Computed values

At the DFT-r2SCAN level, N3 P1 Si1 [Cc] shows a ρ of 2.99 g cm⁻³, a formation energy with respect to competing phases of 8 meV atom⁻¹ and a cohesive energy of 5.30 eV atom⁻¹.